DFT results

According to PBEsol+U, BaSrTiNbO6 (Pmmm) (remark: doubtful: it includes the strain energy of another functional's geometry) has a ΔH_mix relative to Sr2TiNbO6 (P4/mmm) and Ba2TiNbO6 (P4/mmm) of 1.083 meV/atom.